Q: What does hybrid DFT (HSE06) give for H interstitial in amorphous Sn-Zn-O (Sn:Zn = 1:2) (sample-averaged, Fermi level at the conduction band minimum (n-type limit), ½H2 reference) (remark: a learned potential made the glass; the activation energy is too high, to judge by measurements on In-Ga-Zn oxides)?
A: The E_f + E_m (lowest formation energy, long-range migration barrier), q = +1 is 0.15 eV.

Task: estimate the hybrid DFT (HSE06) result for H interstitial in amorphous In-Al-Zn-O (In:Al:Zn = 3:1:2) (simulation cell of 154 atoms, sample ID 1, Fermi level at the conduction band bottom, energies vs. ½H2) (remark: a learned potential made the glass; the activation energy is too high, to judge by measurements on In-Ga-Zn oxides).
Answer: E_f + E_m (lowest formation energy, long-range migration barrier), q = +1 0.27 eV

Task: estimate the hybrid DFT (HSE06) result for H interstitial in amorphous In-Hf-Zn-O (In:Hf:Zn = 3:1:2) (simulation cell of 145 atoms, sample ID 3, Fermi level at the conduction band bottom, energies vs. ½H2) (remark: a learned potential made the glass; the activation energy is too high, to judge by measurements on In-Ga-Zn oxides).
Answer: E_f + E_m (lowest formation energy, long-range migration barrier), q = +1 0.34 eV